DFT results

formula & symmetry & system & theory & unit cell dimension a [Å] & lattice parameter c [Å] & ⟨dNN⟩ (dopant site, 6-fold coordination) [Å] & volume change per atom [%] \\
\hline
Zr3CN & R3c, No. 161 & P substituting for N (PN), site fraction 1/6 & r²SCAN & 5.761 & 16.12 & 2.497 & 3.124 \\